- free-standing ZrO₂ slab (parent phase: polar orthorhombic Pca21, orientation: (101), cation layers: 6), polar c axis, 37 Å² surface cell with 3 H₂O adsorbed per face and 1 H⁺ moved from the P+ face to the P− face: r2SCAN+rVV10 (remark: not checked against measurements) E_form from bulk monoclinic P21/c and free molecular H₂O at 0 K -6.5 meV per cation